First-principles data

bare monoclinic HfO2(001), O atom (bonded to H and C, and to Hf of the surface; donating an H bond to O) of intact adsorbed HCOOH, coverage 0.95 per nm²
functional: r2SCAN on r2SCAN+rVV10 geometries
remark: the surface is metastable, as it has a lower form; at best metastable, as a reacted form is lower; a bond of the surface opens
ground-state partial charge on O from Bader analysis: -1.22 e
Bader charge of O with the core hole (hole charge included): -0.94 e
Bader electron gain ΔN of the adsorbate in response to core ionization (overestimates the transferred charge): 0.30

Cu3Al in Pmmn, isolated 0.45 nm thick (001) slab, with b longer than a, 4 atomic layers, Al/Cu-terminated top and bottom, cleaved 0.77 Å above the next Cu layer
functional: r2SCAN
remark: not checked against measurements
excess energy with respect to bulk at 0 K: 0.501 eV per atom
surface excess energy based on nominal area at 0 K: 1.49 J m-2

a free-standing (010) film of 6 cation layers cut from polar orthorhombic (Pca21) Hf0.5Zr0.5O2, polar axis c, Hf and Zr in alternate planes, with 2 × (O added as a peroxide) on each face per 27 Å² cell
functional: r2SCAN on r2SCAN+rVV10 geometries
remark: not checked against measurements; the bare film is only metastable
peroxide formation energy per added O, referenced to the clean slab and O2 (negative = exothermic): 0.148 eV

gaseous Sb(OEt)3, name: triethoxoantimony
functional: G0W0@ωB97X-D3(BJ)//ωB97X-D3(BJ)
remark: not checked against measurements
binding energy of occupied level 2 counted down from the HOMO, degenerate levels counted once: 10.3 eV
binding energy of occupied level 3 counted down from the HOMO, degenerate levels counted once: 10.6 eV
binding energy of occupied level 4 counted down from the HOMO, degenerate levels counted once: 10.9 eV
binding energy of occupied level 5 counted down from the HOMO, degenerate levels counted once: 11.3 eV
binding energy of occupied level 6 counted down from the HOMO, degenerate levels counted once: 12.4 eV
binding energy of occupied level 7 counted down from the HOMO, degenerate levels counted once: 13.2 eV